Calculated properties

According to HSE06 hybrid DFT, VZrS2Se2 in P-3m1 (at 1 GPa) has a net magnetization of 0.2 μB/atom.
At the MS1 level, rubidium manganese iodide (Rb2MnI6) in #225 shows a net magnetization of 0.3 μB/atom.